Y₃Co₂Ga₄ [C2/m] | r2SCAN | principal component of the electric field gradient at the cobalt site 4.22 ×10²¹ V/m² | asymmetry parameter η of the Co EFG tensor 0.72 | magnitude of e²qQ/h at the Co site 42.9 MHz | highest pure quadrupole resonance frequency of cobalt 8.69 MHz
K2PuBr4Cl2 [C2/m] | r2SCAN+U | average QTAIM charge of K 0.89 e | average QTAIM charge of Pu 2.15 e | average QTAIM charge of Br -0.64 e | average QTAIM charge of Cl -0.68 e
Ti₂CuBi₃ [P-4m2] | r2SCAN | magnetic moment 0.14 μB/atom
BaIrB [Cmce] | r2SCAN | ε2 at 0.5 eV excluding the intraband (Drude) term 47 | ε2 at 0.75 eV excluding the intraband (Drude) term 18 | ε2 at 1 eV excluding the intraband (Drude) term 23 | ε2 at 1.25 eV excluding the intraband (Drude) term 19 | ε2 at 1.5 eV excluding the intraband (Drude) term 16 | ε2 at 2 eV excluding the intraband (Drude) term 13